At the PBEsol level, tetragonal (P42/nmc) HfO2 with La on 12.5% of the cation sites and compensating vacancies on 3.12% of the O sites (clamped to the polar phase's (001) plane at -2% biaxial strain, in its own lowest orientation, one quasi-random Hf28La4O62 cell) (remark: the same calculation in r2SCAN+rVV10 missed its lab check; the polar phase is strongly distorted; the tetragonal cell is distorted, and is tetragonal only on average) shows an energy relative to the polar Pca21 film of -24.5 meV per formula unit.
According to HSE06, S on Ge's site next to Si on Ge's site in diamond-cubic Ge in Fd-3m (at the measured lattice, charge +1, spin 1/2, about Cs symmetry, nucleus: Ge with 4 Ge at 2.44 to 2.45 Å, 3.92 Å from the atom with the most spin) has a net spin on the atom (in its Voronoi cell) of 0.034 electrons, a net s spin on the atom (in its PAW sphere) of 0.005 electrons, a net p spin on the atom (in its PAW sphere) of 0.013 electrons and a net d spin on the atom (in its PAW sphere) of 0.002 electrons.
According to DD-RSH-CAM, interstitial Fe in Ta3N5 in #63 (remark: a lower state may be missing; this method missed its lab check on levels) has a zero phonon line (electron capture at charge +3) of 1.55 eV, a relaxation energy (electron capture at charge +3) of 0.50 eV, a mean phonon energy (electron capture at charge +3) of 68 meV, a lower bound on the Huang Rhys factor (electron capture at charge +3) of 7.4, a classical barrier to nonradiative capture (electron capture at charge +3) of 0.55 eV and an emission peak if radiative (electron capture at charge +3) of 1.05 eV.
According to PBEsol on HSE06 geometries, a defect pair of substitutional Ga on the Si site and substitutional F on the C site in 4H-SiC in #186 (4H polytype, charge +1, spin 1/2, on the hexagonal site of Si and the quasi-cubic site of C, about C1 symmetry, nucleus: Si with 3 C at 1.85 to 1.86 Å, with the most spin) (remark: this charge is never the stable one) has a net spin on the atom (in its Voronoi cell) of 0.324 electrons.